Within PBEsol, Y-substituted polar orthorhombic ZrO$_2$ with Y on 6.25% of cation sites and 1.56% of the O sites vacant to compensate it (coherent with the (001) plane of the polar phase at +2% biaxial strain, in its own most stable orientation, one SQS supercell (Zr$_{30}$Y$_2$O$_{63}$)) (remark: not checked against measurements) is found to have a pseudocubic short-axis length of 5.005 Å, an intermediate pseudo-cubic cell parameter of 5.167 Å and a longest pseudocubic axis of 5.371 Å.
Within r²SCAN, the non-polar Pbcn phase of HfO$_2$ with 6.25% of the cations replaced by Sc and 6.25% by Nb (zero pressure, one Hf$_{28}$Sc$_2$Nb$_2$O$_{64}$ SQS) (remark: not checked against measurements) is found to have a pseudocubic short-axis length of 4.893 Å, an intermediate pseudo-cubic cell parameter of 5.211 Å and a longest pseudocubic axis of 5.734 Å.
vacancy-compensated Y-doped Hf$_{0.5}$Zr$_{0.5}$O$_2$ in the antipolar Pbca structure, 6.25% Y on cation sites, 1.56% V_O on O sites (coherent with the (001) plane of the polar phase at -1% biaxial strain, in its own most stable orientation, one SQS supercell (Hf$_{15}$Zr$_{15}$Y$_2$O$_{63}$)) was studied in LDA (remark: not checked against measurements), where its pseudocubic short-axis length equals 4.962 Å, its intermediate pseudo-cubic cell parameter equals 5.070 Å and its longest pseudocubic axis equals 5.155 Å.
Sc-substituted polar orthorhombic Hf$_{0.5}$Zr$_{0.5}$O$_2$ with Sc on 6.25% of cation sites and 1.56% of the O sites vacant to compensate it (coherent with the (001) plane of the polar phase at 0% biaxial strain, in its own most stable orientation, one SQS supercell (Hf$_{15}$Zr$_{15}$Sc$_2$O$_{63}$)) was studied in PBEsol (remark: not checked against measurements), where its pseudocubic short-axis length equals 5.034 Å, its intermediate pseudo-cubic cell parameter equals 5.066 Å and its longest pseudocubic axis equals 5.233 Å.
Within r2SCAN+rVV10, tetragonal (P42/nmc) Hf0.5Zr0.5O2 with N on 3.12% of the anion sites and compensating vacancies on 1.56% of the O sites (stress-free, one quasi-random Hf16Zr16O61N2 cell) (remark: not checked against measurements) is found to have a pseudocubic short-axis length of 5.070 Å, an intermediate pseudo-cubic cell parameter of 5.075 Å and a longest pseudocubic axis of 5.168 Å.
Ce-doped t-HfO$_2$ (P42/nmc, 12.5% Ce on cation sites) (coherent with the (001) plane of the polar phase at +2% biaxial strain, in its own most stable orientation, one SQS supercell (Hf$_{28}$Ce$_4$O$_{64}$)) was studied in PBEsol (remark: not checked against measurements; the tetragonal cell is distorted, and is tetragonal only on average), where its pseudocubic short-axis length equals 5.151 Å, its intermediate pseudo-cubic cell parameter equals 5.173 Å and its longest pseudocubic axis equals 5.371 Å.
monoclinic (P21/c) ZrO$_2$ with Nb on 6.25% of cation sites and N on 3.12% of anion sites (zero pressure, one Zr$_{30}$Nb$_2$O$_{62}$N$_2$ SQS) was studied in PBEsol (remark: not checked against measurements), where its pseudocubic short-axis length equals 5.119 Å, its intermediate pseudo-cubic cell parameter equals 5.197 Å and its longest pseudocubic axis equals 5.297 Å.
Within LDA, monoclinic P21/c ZrO$_2$ with 6.25% Al substitution on the cation sublattice and, on the O sublattice, 1.56% charge-compensating plus 1.56% uncompensated vacancies (zero pressure, one Zr$_{30}$Al$_2$O$_{62}$ SQS) (remark: not checked against measurements) is found to have a pseudocubic short-axis length of 5.083 Å, an intermediate pseudo-cubic cell parameter of 5.140 Å and a longest pseudocubic axis of 5.228 Å.
tetragonal (P42/nmc) Hf0.5Zr0.5O2 with N on 1.56% of the anion sites and F on 1.56% of the anion sites (zero pressure, one Hf$_{16}$Zr$_{16}$O$_{62}$NF SQS) was studied in LDA (remark: not checked against measurements), where its pseudocubic short-axis length equals 5.023 Å, its intermediate pseudo-cubic cell parameter equals 5.024 Å and its longest pseudocubic axis equals 5.111 Å.
tetragonal P42/nmc ZrO$_2$ with Y and W substituting 12.5% and 6.25% of the cations, respectively (zero pressure, one Zr$_{26}$Y$_4$W$_2$O$_{64}$ SQS) was studied in LDA (remark: not checked against measurements), where its pseudocubic short-axis length equals 5.057 Å, its intermediate pseudo-cubic cell parameter equals 5.083 Å and its longest pseudocubic axis equals 5.132 Å.
Within LDA, antipolar orthorhombic (Pbca) Hf$_{0.5}$Zr$_{0.5}$O$_2$ co-doped with 3.12 cat.% Sc and 3.12 cat.% Ta (zero pressure, one Hf$_{15}$Zr$_{15}$ScTaO$_{64}$ SQS) (remark: not checked against measurements) is found to have a pseudocubic short-axis length of 4.961 Å, an intermediate pseudo-cubic cell parameter of 5.011 Å and a longest pseudocubic axis of 5.187 Å.
Within PBEsol, vacancy-compensated Ba-doped HfO$_2$ in the antipolar Pbca structure, 3.12% Ba on cation sites, 1.56% V_O on O sites (coherent with the (111) plane of the polar phase at -3% biaxial strain, in its own most stable orientation, one SQS supercell (Hf$_{31}$BaO$_{63}$)) (remark: not checked against measurements) is found to have a pseudocubic short-axis length of 4.950 Å, an intermediate pseudo-cubic cell parameter of 5.031 Å and a longest pseudocubic axis of 5.180 Å.